DFT results

| formula | space group | system | expt. | method | remark | result |
|---|---|---|---|---|---|---|
| H6 Li1 Mn1 Tl2 | P-3m1, #164 | keeping the Cs2LiMnH6 lattice | - | HSE06 hybrid DFT | - | net moment 0.2 μB/atom |
| Be1 Cu1 Ga1 Te3 | Cc, #9 | - | - | TPSS | - | hole mass (harmonic mean over directions) 0.246 m_e |
| C5H13Cl3N2Mn | P21, #4 | - | - | DFT-LDA | - | net moment 0.2 μB/atom |
| Cl6 Ra1 Sn1 | R-3, #148 | - | - | r2SCAN meta-GGA | - | elastic Debye temperature 186.3 K |
| As1 Ga4 N2 Sb1 | P-4m2, #115 | - | - | r2SCAN meta-GGA | doubtful | reflectance at 589 nm 17.96 %; refractive index at 589 nm 2.365 |
| Al4 Mn3 Ni1 | Fmmm, #69 | - | - | r2SCAN meta-GGA | - | volume 13 Å³/atom |
| Au3 Ge1 | Pmmn, #59 | - | - | PET-MAD-S 1.6 (machine-learned potential) | doubtful: it relaxed to a cell whose proportions differ from the given one's by over 8% | highest zone-centre vibration of the computed cell 142.5 cm⁻¹ |
| Sb1 Sc4 Te4 | C2/m, #12 | -1% uniaxial strain parallel to [001] | - | r²SCAN+SOC | - | density of states within about 0.2 eV of the Fermi level 0.323 states/eV per atom |
| F6 Ga1 H6 In1 N2 | Cm, #8 | - | - | r2SCAN meta-GGA | - | calculated smallest direct gap 5.610 eV |
| Ce1 Co1 Ni1 Sb2 | P4/nmm, #129 | keeping the CeCoNiAs2 lattice | - | DFT (PBEsol) | doubtful | density of states within about 0.2 eV of the Fermi level 0.716 states/eV per atom |
| Ba1 P2 Ta1 | R-3m, #166 | - | - | SCAN+rVV10 | - | energy of formation -0.9 eV/atom |
| Mo1 Nb2 Ru1 | Fm-3m, #225 | - | - | PET-OMat-S (machine-learned potential) | - | longitudinal speed of sound in a polycrystal 5.998 km/s; transverse speed of sound in a polycrystal 3.090 km/s; elastic Debye temperature 405.1 K |
| Hg3 S4 Sn1 | Pm-3m, #221 | - | - | PET-MAD-S 1.6 (machine-learned potential) | - | energy of formation -0.2 eV/atom |
| Na2 Sb2 Th1 | P-3m1, #164 | +1.5% shear, axes [1-100] and [11-20] | - | SOGGA11 | doubtful | mean electron mass 0.43 m_e |
| alpha-oxygen | - | - | - | HSE06+D3 | - | net moment 1.0 μB/atom |
| Be1 Li2 Si1 Te4 | I-42m, #121 | - | - | r2SCAN meta-GGA | - | volume 27 Å³/atom |
| C1 Ca1 Ru1 | P4/nmm, #129 | - | - | HSE06 hybrid DFT | - | energy of formation 0.0 eV/atom |
| ordered Sn0.5Si6.5Pb | P-42m, #111 | +2.4% isotropic strain within the (001) plane | - | M06-SX | - | calculated band gap 0.3 eV |
| Cu2 Sn1 Zr1 | P63/mmc, #194 | under biaxial strain of -3.6% in the (0001) plane, other dimensions fixed | - | r2SCAN meta-GGA | - | mean distance to the nearest neighbour 2.549 Å; shortest distance from Cu to its first shell of neighbours 2.479 Å; longest distance from Cu to its first shell of neighbours 2.979 Å |
| CaPdO3 | P63/mmc | at 8 GPa | - | mBJ | - | calculated smallest direct gap 2.904 eV |
| Cd2 S1 Se2 Sn2 Te1 | Cm, #8 | - | - | rev-vdW-DF2 | doubtful: the gap is so narrow that the bands may be crossed or inverted | calculated smallest direct gap 0.847 eV |
| orthorhombic KCNS | - | - | formation enthalpy = -200.16 kJ/mol (298 K) | r²SCAN+rVV10 | doubtful: it includes the strain energy of another functional's geometry | energy of formation -0.6 eV/atom |
| Ba2 S6 Sn1 W1 | Pmn21, #31 | - | - | r2SCAN meta-GGA | - | volume 26 Å³/atom |
| Co3 Cu4 Fe3 | P3m1, #156 | keeping the Fe3Co3Pd4 lattice | - | r2SCAN meta-GGA | - | density of states within about 0.2 eV of the Fermi level 0.804 states/eV per atom; spin polarisation near the Fermi level -62.04 %; largest spin moment on one atom 3.056 μB |
| Sn7Si | P-4m2 | - | - | GFN1-xTB (tight binding) | - | volume 32 Å³/atom |
| Ni2B | I4/mcm | - | band gap = 0 eV (metallic, no gap) | BLYP | - | calculated band gap 0.0 eV |
| S1 Se1 Sn1 | R3m, #160 | - | - | HSE06+D3(BJ) | doubtful: it relaxed to a cell whose proportions differ from the given one's by over 8% | volume 22 Å³/atom |
| Co6 Hf1 Si6 Ta1 Ti1 | Fmm2, #42 | at 15 GPa | - | r2SCAN meta-GGA | - | volume 12 Å³/atom |
| Li2TaBiO6 | R3 | +1.5% shear strain between [0001] and [11-20] | - | HSE06+BSE | - | median energy of the optical transitions 6.098 eV |
| Sn2CdBr6 | P-31m | - | - | mBEEF | - | hole mass (harmonic mean over directions) 0.822 m_e |
| F6 Hg1 Mg1 Rb2 | Fm-3m, #225 | - | - | PET-MAD-S 1.6 (machine-learned potential) | - | lowest optical phonon at the zone centre (negative if imaginary) 61.67 cm⁻¹ |
| Au4 Hf2 Pd3 | C2/m, #12 | +2.4% uniaxial strain parallel to [010] | - | r2SCAN meta-GGA | - | longest distance from Pd to its first shell of neighbours 2.961 Å; mean transverse strain -0.957 % |